Simulation summary

Task: estimate the DFT-PBEsol result for a (0 0 1)-oriented surface of zirconium titanate (ZrTiO₄) [#4] (film 10.1 angstroms in thickness).
Answer: average distance from each atom to its closest neighbor 1.962 Å, height difference between the highest and lowest nuclei in the film 9.306 Å and minimum nearest-neighbour distance 1.885 Å

Q: What does PBE0 give for TiSiS₄ [#115]?
A: The calculated VBM–CBM gap is 2.29 eV.

Task: estimate the PBE+D3(BJ) result for a sheet of HfSn3Se8 [P-3m1] (3 layers).
Answer: EA 5.67 eV

Q: What does DFT-PBE give for a neutral N(C) center in Hf₂ZrCN₂ [#44] (30-atom supercell)?
A: The density of states N(E) averaged over approximately EF ± 0.4 eV is 0.264 states/eV per atom.

Task: estimate the DFT-PBEsol result for the (11-20) surface of LaTiAl4 [P6/mmm] (6.7 Å film).
Answer: average distance from each atom to its closest neighbor 2.738 Å, height difference between the highest and lowest nuclei in the film 4.636 Å and minimum nearest-neighbour distance 2.584 Å

Q: What does MACE-MPA-0 (machine-learned potential) give for CoNiAl [#156]?
A: The bulk modulus B is 157 GPa.

Experimentally, AlCu (body-centered orthorhombic) has a density of 5.13 g/cm³.
Task: estimate the DFT-PBEsol result for AlCu [#123].
Answer: lattice constant a 2.785 Å, lattice constant c 3.348 Å, theoretical density 5.789 g cm⁻³, average distance from each atom to its closest neighbor 2.585 Å and minimum nearest-neighbour distance 2.585 Å

Task: estimate the PBE+D3(BJ) result for CdHg₃I₅Br₃ [#25].
Answer: heat of formation -0.66 eV/atom